Calculated properties

monolayer of MoS2, then modified (added Cl: 2.9 per nm²), recoil ejection of Cl from the surface, kick along the outward normal to the Cl atom, which has 1 Cl-Mo bond to the surface and is outermost, 1.40 nm² cell at 0 K / r2SCAN+rVV10 on r2SCAN geometries (remark: not checked against measurements) / neutral Cl removal energy at frozen geometry: 3.28 eV
gaseous Zr(NMe2)3(O2CH)⁻, doublet, anion of: tris(dimethylamido)(formato)zirconium / ωB97X-D3(BJ) (remark: the ion is at best metastable) / Hirshfeld spin population on the formato ligand: 0.08